DFT results

According to r²SCAN, N on O's site near the interface of amorphous HfO2 on amorphous InGa3Zn2O8 (5.5 Å into the amorphous HfO2 from interface 1, at a site bonded to 4 Hf) (remark: one site in one model; shallow levels aren't counted; includes a wider rearrangement of the stack; a more oxidized form may be more stable) has a lowest-formation-energy charge state with the Fermi level at the valence band edge of amorphous InGa3Zn2O8 of 5 e and a stable defect charge for the Fermi level at the bottom of the conduction band of amorphous InGa3Zn2O8 of 2 e.
According to HSE, Cl interstitial near the amorphous Al2O3/amorphous InGa3Zn2O8 interface (site 1.3 Å deep on the a-InGa3Zn2O8 side of interface 2, coordination 1 Ga + 1 In + 1 Zn for q = +1, 1 Ga + 1 Zn for q = -1) (remark: one site in one model; shallow levels aren't counted; includes a wider rearrangement of the stack; the defect moves or rebonds away from this site) has a lowest-formation-energy charge state with the Fermi level at the valence band edge of amorphous InGa3Zn2O8 of 1 e and a stable defect charge for the Fermi level at the bottom of the conduction band of amorphous InGa3Zn2O8 of -1 e.